{"compound": "monoclinic HfO2(-111) fluorinated to 18.3 F atoms/nm²", "system": "surface Hf atom (bonded to 4 O and 4 F; 2.4 Å below the adsorbate-free surface's top heavy atom) beside reacted AlMe3 (split into CH3Al (on F) and C2H6 (with no bond to the surface)), surface coverage 0.76 nm⁻²", "method": "r2SCAN on r2SCAN+rVV10 geometries", "remark": "the surface is metastable, as it has a lower form; other products may be lower", "Bader atomic charge q(Hf) in the electronic ground state [e]": 2.27}